Computed values

Formula & Space group & System & Theory & Remark & Defect formation energy [eV] \\
\hline
CdPb2S3 & P-3m1, #164 & neutral Pb vacancy, 24-atom host supercell, chemical potentials taken from the elemental phases & PBEsol & - & 2.27 \\
ordered Ta0.125Nb0.875As0.25P0.75 & Cm, #8 & neutral Nb vacancy (site 2 of 7), 32-atom host supercell, chemical potentials taken from the elemental phases & SG4 & doubtful: it includes the strain energy of another functional's geometry & 4.82 \\
NiPd3S4 & P42/m, #84 & neutral S vacancy, 32-atom host supercell, chemical potentials taken from the elemental phases & r2SCAN & - & 3.20 \\
Co2PdNi6 & C2/m & neutral Pd-on-Ni antisite (next to 3 Co and 9 Ni), 36-atom cell, from the pure elements & r2SCAN+rVV10 & doubtful: it includes the strain energy of another functional's geometry & 0.16 \\